First-principles data

| compound | space group | case | theory | remark | ionisation energy [eV] |
|---|---|---|---|---|---|
| BiSbSe3 | C2/m | two-dimensional (2D) nanosheet, 1 layer | HSE06 | - | 6.11 |
| CdAs2O6 (11-20) | P-31m | 7.3 Å film | PBE | - | 7.61 |
| triclinic RuP4 (001) | - | 11.7 Å film | PBE | - | 4.96 |
| Bi2OS2 | P4/nmm | two-dimensional (2D) nanosheet, 2 layers | HSE06@PBE | - | 5.22 |
| sodium sulfide Na2S | Pnma | (001) slab, 16.6 Å film | PBEsol | - | 3.95 |
| SnGe2N4 (010) | P21/m | 8.0 Å film | PBEsol | - | 5.82 |
| rhombohedral Bi2Se3 | R-3m | sheet, 2 layers | PBE0@PBE | - | 6.24 |
| Bi2SeS2 | Pm | two-dimensional (2D) nanosheet, 2 layers | PBEsol+D3(BJ) | doubtful | 5.99 |